Simulation summary

Calculations on CH2CH* → CH2C* + H* on N/Ti-terminated TiN(100) with RPBE//rev-vdW-DF2 yield an activation barrier from the adsorbed reactant of 1.61 eV.
Calculations on CH2CH* dissociation into CH2* + CH* on the silicon-terminated (210) surface of TiSi (b < c < a setting) with harmonic transition-state theory on r2SCAN+rVV10//rev-vdW-DF2 (remark: the same calculation in rev-vdW-DF2 missed its lab check on barriers) yield a log10 of the forward rate constant in s⁻¹ (200 °C) of -3.0, a log10 of the forward rate constant in s⁻¹ (300 °C) of -0.2, a log10 of the forward rate constant in s⁻¹ (400 °C) of 1.8 and a log10 of the backward rate constant in s⁻¹ (300 °C, per site at unit coverages) of -0.4.
Calculations on gaseous SiClI2 (name: chlorodiiodosilyl radical) with binary-encounter-Bethe (BEB) theory on Hartree-Fock orbitals with an ωB97M-V threshold (remark: not checked against measurements) yield a total electron-impact ionization cross section at 10 eV of 0.271 Å², a total electron-impact ionization cross section at 12 eV of 1.36 Å², a total electron-impact ionization cross section at 15 eV of 4.09 Å², a total electron-impact ionization cross section at 20 eV of 8.31 Å², a total electron-impact ionization cross section at 30 eV of 13.1 Å² and a total electron-impact ionization cross section at 50 eV of 16.0 Å².
Calculations on one Bi adatom on free-standing monolayer 1T-PtSe2 with one Pt vacancy (where it lands from above) with r2SCAN+rVV10 (remark: this method missed its lab check) yield a height above the sheet's mid-plane of 2.64 Å.
Calculations on W(NtBu)2(NMe2)2 adsorbed on amorphous SiO2 with 4.1 OH per nm² (coverage 0.34 per nm², intact) with HSE06-D3//r2SCAN+rVV10 (remark: the same calculation in r2SCAN+rVV10 missed its lab check; one small patch, and a learned potential made the glass; the surface is metastable, as it has a lower form) yield an adsorption energy (negative if bound) of -1.35 eV.
Calculations on wurtzite AlN with Ca on 12.5% of the cation sites and Ge on 12.5% of the cation sites (stress-free, one quasi-random Al36Ca6Ge6N48 cell, lowest unconstrained path found for polarization reversal in 48 formula units) with DFT (PBEsol) (remark: not checked against measurements) yield a switching barrier of 64.9 meV per formula unit.
Calculations on Mn segregant at the Ti-terminated Mo(110)/TiN(111) coincidence interface (one solute atom per 0.98 nm², matched at 14:13 surface cells, rotated by 0.8°, TiN strained by 0.2% and -2.7%) with r2SCAN meta-GGA (remark: not checked against measurements; an idealized interface, with no sites tried inside the TiN) yield a segregation energy from a substitutional site in bulk Mo (negative if bound) (most stable site) of -0.09 eV.
With r2SCAN-D4/SMD//B3LYP-D4, we obtain for the aqueous cleavage of the Si-Cl bond of Si(OSiH3)(OH)2-Cl (a cluster model of SiO2 with leftover Cl) by water (helped by HF) (3 further explicit waters, etchant at 1 mol/L, associative path) (remark: this method missed its lab check) a Gibbs energy barrier at 25 °C (largest rise from the reactants or any minimum reached first) of 41.6 kJ/mol and a log10 of the Eyring rate per bond in s⁻¹ (25 °C, 1 mol/L of etchant) of 5.5.
Calculations on Al solute in tetragonal dimolybdenum nitride (Mo2N) in I4_1/amd (rich limits set by the pure elements or spontaneous vacancies, ignoring other compounds) with PBEsol on r2SCAN geometries (remark: the same calculation in r2SCAN missed its lab check; the host's order may not be its lowest; the perfect host can distort, which makes this less sure; may not be converged with the cell's size; this route is in doubt) yield an equilibrium activation energy of diffusion by Mo vacancies, from its most stable site (Mo-rich) of 3.20 eV and an equilibrium activation energy of diffusion by Mo vacancies, from its most stable site (N-rich) of 2.90 eV.
Calculations on the O-Si pair (O_{i}–Si_{Ga}) in monoclinic gallium oxide (charge 0, spin 1/2, on the Ga site with 4 O at a mean 1.84 Å, about C1 symmetry, nucleus: Ga with 6 O at 1.92 to 2.09 Å, 3.38 Å from the atom with the most spin) with PBEsol on HSE06 geometries (remark: this charge is never the stable one) yield a quadrupole coupling eQVzz/h of ⁶⁹Ga of -12.4 MHz and a net spin on the atom (in its Voronoi cell) of 0.000 electrons.
With r2SCAN+rVV10, we obtain for monoclinic P21/c Hf0.5Zr0.5O2 with 6.25% cation-site Y doping and 1.56% of O sites vacant for charge compensation (clamped to the polar phase's (001) plane at -2% biaxial strain, in its own lowest orientation, one quasi-random Hf15Zr15Y2O63 cell) a volume per cation site of 34.06 Å³ and a mean in-plane stress (positive if tensile) of -9.9 GPa.
With LAK on r2SCAN geometries, we obtain for an O atom (neighbours Zn at 1.89 Å (which has 3 O), Zn at 1.98 Å (4 O), Zn at 2.06 Å (4 O), Zn at 2.17 Å (3 O); 3.3 Å from the defect) at an O vacancy holding one H (charge -1; as H on metal; the missing O was bonded to 4 Zn; nearest metals Zn at 1.7 Å, Zn at 2.1 Å, Zn at 2.2 Å, Zn at 2.7 Å and Ga at 3.1 Å) in a-GaZnO (Ga:Zn = 1:5) (remark: such values missed their lab check; a learned potential made the glass; it may ionize in a larger cell; metals trap two of the electrons, and in HSE06 such forms are almost never as stable as charge +1) a quadrupole coupling C_Q of ¹⁷O of 1.74 MHz and a field-gradient asymmetry η of 0.31.
Calculations on an O atom (bonded to 2 In and 2 Zn at 1.92 to 2.21 Å) in a-InGaZnO4 at a low density of 5.53 g/cm³ (defect-free, quenched sample 7) with r2SCAN meta-GGA (remark: such values missed their lab check; a learned potential made the glass) yield a quadrupole coupling C_Q of ¹⁷O of -1.05 MHz and a field-gradient asymmetry η of 0.24.
Calculations on an O atom (neighbours In at 2.05 Å (which has 5 O), In at 2.08 Å (5 O), In at 2.20 Å (6 O); 2.98 Å from the defect) at an O vacancy (charge +2; the missing O was bonded to 1 In, 1 Ga and 2 Zn; nearest metals Zn at 2.0 Å, Zn at 2.3 Å, In at 2.6 Å, Ga at 2.6 Å and In at 3.3 Å) in amorphous In-Ga-Zn-O (In:Ga:Zn = 3:1:2) with HSE06 on r2SCAN geometries (remark: such values missed their lab check; a learned potential made the glass) yield a quadrupole coupling C_Q of ¹⁷O of -4.64 MHz and a field-gradient asymmetry η of 0.81.
Calculations on the isolated neutral Mg–Ni diatomic system (lowest electronic state found, relative to the separate atoms) with scalar-relativistic CCSD(T) (remark: not checked against measurements) yield an interaction energy (1 Å apart) of 51.60 eV, an interaction energy (1.1 Å apart) of 31.83 eV, an interaction energy (1.3 Å apart) of 12.63 eV, an interaction energy (1.4 Å apart) of 8.121 eV, an interaction energy (1.5 Å apart) of 5.217 eV and an interaction energy (1.6 Å apart) of 3.294 eV.
With HSE06 on r2SCAN+rVV10 geometries, we obtain for P42/nmc-phase ZrO2 with 12.5% Ta cation substitution compensated by vacancies on 3.12% of the cation sites (stress-free, one quasi-random Zr27Ta4O64 cell) (remark: the same calculation in r2SCAN+rVV10 missed its lab check) an energy relative to the polar Pca21 phase of 21.1 meV per formula unit.
With r2SCAN-D4//ωB97X-D3(BJ), we obtain for the gas-phase protolysis CoCp2 + HCOOH → Co(HCOO)Cp + CpH (remark: the same calculation in ωB97M-V missed its lab check on activation energies; part of the path wasn't followed, so the barrier may be higher) an activation enthalpy at 298 K (from separated reactants, quartet path) of 69.0 kJ/mol.
Calculations on the etch step *Co + *Br → CoBr(g) (the Co is an adatom, and takes Br from the terrace) on Co(0001) with a terrace Br coverage of 1.2 nm⁻² (0.84 nm² cell) with RPBE//r2SCAN+rVV10 (remark: not checked against measurements; the product is barely a minimum) yield a reverse barrier (from the adsorbed products) of 0.02 eV.
Calculations on the gas-phase dissociation SiPhF2⁻ → SiF2⁻ + Ph with ωB97M-V//ωB97X-D3(BJ) (remark: not checked against measurements) yield a dissociation energy at 0 K of 3.81 eV.
Calculations on the reaction O-H* + WF6 → O-WF5* + HF (first ligand exchange) on hydroxylated monoclinic HfO2(-111), with 2.3 terminal OH and 2.3 bridging OH per nm² (1.31 nm² cell) with HSE06-D3(BJ)//r2SCAN+rVV10 (remark: not checked against measurements) yield a reaction energy (from the separated reactants to the separated products, at the best site found) of -2.43 eV.
Calculations on cubic SrPdSi in P2_13 (r2SCAN structure) with PBEsol + Boltzmann transport with a constant mean free path (remark: not checked against measurements) yield a transverse orbital magnetoresistance Δρ/ρ (averaged over three axes, with field times mean free path at 100 T nm) of 0.89 %, a transverse orbital magnetoresistance Δρ/ρ (averaged over three axes, with field times mean free path at 1000 T nm) of 43 %, a longitudinal orbital magnetoresistance Δρ/ρ (averaged over three axes, with field times mean free path at 100 T nm) of 0.36 % and a longitudinal orbital magnetoresistance Δρ/ρ (averaged over three axes, with field times mean free path at 1000 T nm) of 8.1 %.
With r2SCAN-D4//ωB97X-D3(BJ), we obtain for the gas-phase ion-pair formation e⁻ + GeMe3(NHMe) → GeMe3⁻ + NHMe⁺ (rearranged) + e⁻ (remark: not checked against measurements) a thermochemical threshold energy at 0 K of 8.27 eV.
Calculations on BH2N(CH3)2* → BHN(CH3)2* + H* on Mo(110) with optB88-vdW//rev-vdW-DF2 (remark: not checked against measurements) yield a reaction energy (each species adsorbed separately) of 0.05 eV.
Calculations on an In atom (bonded to 5 O and 1 H; to 6 O without the defect; 2.09 Å from the defect) at an O vacancy holding two H (charge 0; as two H on metals; the missing O was bonded to 4 In; nearest metals In at 1.9 Å, In at 2.4 Å, In at 2.6 Å, In at 3.5 Å and In at 3.6 Å) in amorphous In-Ga-Zn oxide (In:Ga:Zn = 2:1:1) with HSE06 on r2SCAN geometries (remark: such values missed their lab check, which had only other elements; a learned potential made the glass; includes a lasting rearrangement of the glass) yield a quadrupole coupling C_Q of ¹¹⁵In of -313 MHz.
With HISS, we obtain for a H interstitial in β-silicon nitride in P6_3/m (net spin 0 μB at charge +1 and 1 μB at charge 0, in a metastable form at charge 0) (remark: one charge is never the lowest (negative U); such values missed their lab check) a relaxation energy (charge +1, from the geometry of charge 0) of 1.99 eV, a Huang Rhys factor (charge +1, from the geometry of charge 0) of 31, an effective phonon energy (charge +1, along the +1/0 configuration coordinate) of 60 meV, an effective phonon energy (charge 0, along the +1/0 configuration coordinate) of 54 meV and an emission width at 0 K (hole capture at charge 0) of 0.90 eV.
Calculations on Ru–ring bond cleavage in adsorbed Ru(cyclo[C(CHCH3)CHCHCHCH]) on Ru(10-11), giving Ru* and cyclo[C(CHCH3)CHCHCHCH]* with harmonic transition-state theory on rev-vdW-DF2 (remark: this method missed its lab check on barriers) yield a log10 of the forward rate constant in s⁻¹ (200 °C) of 10.1, a log10 of the forward rate constant in s⁻¹ (300 °C) of 10.6, a log10 of the forward rate constant in s⁻¹ (400 °C) of 10.9 and a log10 of the backward rate constant in s⁻¹ (300 °C, per site at unit coverages) of 8.1.
With PBE0-D3(BJ)/SMD//B3LYP-D4, we obtain for aqueous-phase Si–N bond breaking by HF in silicon nitride modeled by the SiF3-NHSiH3 cluster (3 further explicit waters, etchant at 1 mol/L, associative path) (remark: this method missed its lab check) a Gibbs energy of the third intermediate relative to the separated reactants (adduct, 25 °C) of -39.3 kJ/mol, a Gibbs energy of the fourth transition state relative to the separated reactants (Si-N breaks and H transfer, 25 °C) of 2.1 kJ/mol and a Gibbs energy of the product complex relative to the separated reactants (25 °C) of -57.3 kJ/mol.
With r2SCAN+rVV10, we obtain for Al substituting for Zr at the 180° domain wall on (100) in ferroelectric orthorhombic (Pca2_1) ZrO2 (with the tetragonal pattern reversed and the polar layers in register, charge -1, defect at (0, 0, 0) of the non-polar parent's cell, one defect per 51 Å² of wall, wall moving with oxygen crossing the cation plane) (remark: not checked against measurements) a barrier for the same area of wall without the defect of 0.077 eV.
With DFT (PBEsol), we obtain for the band of the bend of OH bonded to two Al (mixed with the symmetric N-C stretch of CH3 bonded to N; rock of CH3 bonded to N; the higher in wavenumber of 2 such; 2 modes per cell) at the reacting site after the step O-H* + SiMe2(NMe2)2 → O-SiMe2(NMe2)* + HNMe2 on hydroxyl-terminated α-Al2O3(0001) (15.3 μ-OH/nm²) (1.4 nm² cell) (remark: not checked against measurements; the product may have lower forms; rough, from few k-points) an infrared intensity (per cell, summed over both in-plane directions) of 120 km/mol.
Calculations on the Al self-interstitial in tetragonal Ru2Al3 in I4/mmm (Al-Al dumbbell on Al's site, oriented about ⟨010⟩) with PBEsol + dilute-defect thermodynamics with r2SCAN vibrations (remark: not checked against measurements; uses lower magnetic states in which it wasn't relaxed) yield a log10 of the equilibrium concentration per lattice site at 400 °C (stoichiometric crystal) of -36.0, a log10 of the equilibrium concentration per lattice site at 400 °C (0.2 at.% excess Al) of -31.5 and a log10 of the equilibrium concentration per lattice site at 400 °C (0.2 at.% excess Ru) of -40.6.
With rev-vdW-DF2//r2SCAN+rVV10, we obtain for the reaction H2(g) + Cl* → H* + HCl(g) (exchange with a surface group; the two bonds swap partners) at a surface Si atom on Si(001)-(2×1)-Cl surface with the in-plane lattice strained +1.5% from its unstrained value (2.44 nm² cell) (remark: not checked against measurements) an activation barrier (from the adsorbed state) of 1.88 eV, a transition-state energy (relative to the separated reactants) of 1.84 eV and a reverse barrier (from the adsorbed products) of 1.19 eV.
With DFT-LDA, we obtain for perovskite BaTiO3 ((001) film clamped to the lattice of SrRuO3, space group P4mm, pseudocubic axes a ≤ b, single domain at 0 K and fixed strain) (remark: the same calculation in r2SCAN+rVV10 missed its lab check; the cell is polar, so this may be a frozen ferroelectric's response) a mean static permittivity of 80.6, a static permittivity normal to the film of 26.1, a static permittivity along a of 108, a static permittivity along b of 108 and a static permittivity along c of 26.1.